First-principles data

Q: What does r²SCAN give for an O atom (bonded to 2 In, 1 Ga and 1 Zn; 3.68 Å from the defect) at interstitial H (charge -1; as H on metal; nearest metals Zn at 1.7 Å, Ga at 1.9 Å, In at 3.0 Å, In at 3.3 Å and Zn at 3.4 Å) in InGaZnO4 (amorphous) (remark: such values missed their lab check; a learned potential made the glass; usually not the lowest form at this charge)?
A: The electric quadrupole coupling constant C_Q of the O-17 nucleus is 3.25 MHz and the electric field gradient asymmetry parameter is 0.84.